Calculated properties

Task: estimate the vdW-DF-cx result for the (111) face of L12 ZrPt3 (6.9 Å thick layer).
Answer: mean density of states in a window of roughly ±0.2 eV centred on E_F 0.654 states/eV per atom

Q: What does HSEsol+SOC give for a (100) slab of Hf5In2 (around 13 Å thick, {211} surface in the parent cubic setting, substitutional Zr on the outermost Hf sites)?
A: The mean density of states in a window of roughly ±0.2 eV centred on E_F is 0.790 states/eV per atom.

Task: estimate the HISS result for Sn4SbP2 in R-3m.
Answer: mean density of states in a window of roughly ±0.2 eV centred on E_F 0.271 states/eV per atom

Task: estimate the PBEsol result for the (100) face of Y3Ir in Pnma (3.6 Å thick layer).
Answer: mean density of states in a window of roughly ±0.2 eV centred on E_F 1.434 states/eV per atom

Q: What does PBEsol give for a (100) slab of SrScIn (about 7 Å thick, orientation given in the ordered crystal's axes, with aluminum in place of the outermost indium)?
A: The mean density of states in a window of roughly ±0.2 eV centred on E_F is 1.087 states/eV per atom.

Q: What does r²SCAN+SOC give for the (100) face of CaY2As2 in P4/mbm (11.6 Å thick layer)?
A: The mean density of states in a window of roughly ±0.2 eV centred on E_F is 0.330 states/eV per atom.

Task: estimate the HSE06 result for the (100) surface of WNi3 in I4/mmm (3.5 Å film).
Answer: mean density of states in a window of roughly ±0.2 eV centred on E_F 0.509 states/eV per atom

Task: estimate the AM05 result for the (11-20) face of NiAs-type titanium monosulphide (14.4 Å thick layer).
Answer: mean density of states in a window of roughly ±0.2 eV centred on E_F 0.771 states/eV per atom

Task: estimate the HSE12s result for a (110) film of ZrTaRu (about 11 Å thick, with Fe for the outermost Ru).
Answer: mean density of states in a window of roughly ±0.2 eV centred on E_F 0.587 states/eV per atom

Task: estimate the r²SCAN+SOC result for Pt2Au in P-3m1.
Answer: mean density of states in a window of roughly ±0.2 eV centred on E_F 1.021 states/eV per atom and Fermi-surface average of v_F 4.144 10⁵ m/s

Task: estimate the PBEsol result for Ti4IrCo in P4/mmm.
Answer: mean density of states in a window of roughly ±0.2 eV centred on E_F 0.636 states/eV per atom, Hill-averaged shear modulus G_H 86.07 GPa, Hill-averaged Young's modulus 222.2 GPa, elastic stiffness constant C11 302.1 GPa, elastic stiffness constant C12 115.2 GPa and elastic stiffness constant C13 128.7 GPa

Task: estimate the HSE06 result for the (100) surface of Ba3Sr3Mg2 in Immm (8.9 Å film).
Answer: mean density of states in a window of roughly ±0.2 eV centred on E_F 1.040 states/eV per atom

Q: What does MS-PBEl give for PtSi (platinum monosilicide) in I4/mcm?
A: The mean density of states in a window of roughly ±0.2 eV centred on E_F is 0.176 states/eV per atom.

Task: estimate the r2SCAN result for the (0001) face of TaRh3 in P6_3/mmc (6.6 Å thick layer).
Answer: mean density of states in a window of roughly ±0.2 eV centred on E_F 1.069 states/eV per atom

Q: What does HSE06 give for the (11-20) face of Hf2CBi in P6_3/mmc (3.4 Å thick layer)?
A: The mean density of states in a window of roughly ±0.2 eV centred on E_F is 0.285 states/eV per atom.

Q: What does PBEsol give for the (001) face of YZn2Sn2 in Cmcm (8.6 Å thick layer)?
A: The mean density of states in a window of roughly ±0.2 eV centred on E_F is 0.590 states/eV per atom.